Compound; Space group; System; Functional; Remark; Result; experimental value
Ag₃SbTe₄; C2/m; -; DFT (r2SCAN); -; formation energy from the elements -0.07 eV per atom; -
ilmenite TiFeO3; R-3; -; vdW-DF2; -; "DOS within ~0.2 eV of E_F 0.387 states/eV per atom; spin polarization near E_F -100 %; largest on-site spin moment 3.521 μB"; ordered moment 4 μB (ilmenite, for Fe)
beta-cobalt aluminide; -; +2% biaxial strain parallel to (111); HSE03; -; calculated band-gap energy 0.00 eV; unstrained CoAl (Pm-3m): band gap 0 eV (metallic, no gap)
BaAuIn₃ intermetallic; I4mm; -; HISS; -; V/N 27.7 Å^3/atom; -
Cl₄Fr₅H; I4/m; -; mBEEF; doubtful; hole effective mass m_h* harmonically averaged over directions 2.875 m₀; -
cesium scandium fluoride CsSc₂F₇; Cmmm; -; DFT (r2SCAN); -; "lattice parameter along the a axis 6.512 Å; b-axis length 11.10 Å; unit-cell edge length c 4.116 Å; calculated density 3.973 g/cc; mean nearest-neighbour distance 2.152 Å; average distance from Sc to its 7 nearest neighbors 2.093 Å"; -
Zr2As; I4/mmm; at 16 GPa; SOGGA11; without LO-TO splitting; maximum zone-center phonon frequency (no LO-TO splitting) 290 1/cm; -
W₂Nb intermetallic; Cmcm; -; DFT (r2SCAN); without LO-TO splitting; maximum zone-center phonon frequency (no LO-TO splitting) 260 1/cm; -
Ba₃Br₅Cl; Amm2; -; DFT (PBEsol); -; "Hill shear modulus 10.69 GPa; polycrystalline Young's modulus (Hill) 28.91 GPa; maximum zone-centre phonon frequency ω_max of the modelled cell 145.1 1/cm; energy relative to the composition-weighted average of BaBr₂ and BaCl₂ in their P6̄2m forms 20.31 meV per atom; isotropic Poisson ratio (VRH) 0.352; speed of sound (longitudinal, polycrystalline) 3.095 km/s"; -
Hf2TeSe4S2; C2; -; rVV10; doubtful; m_e* 1.03 m₀; -
In₂CH₂; P3̄m1; -; PET-MAD-S 1.6 (machine-learned potential); -; min. optical phonon freq. at Γ (imag. as negative) 108.8 1/cm; -
Pd₂Ga₃ intermetallic; P3̄m1; -; HSE03; -; bulk modulus K 118 GPa; -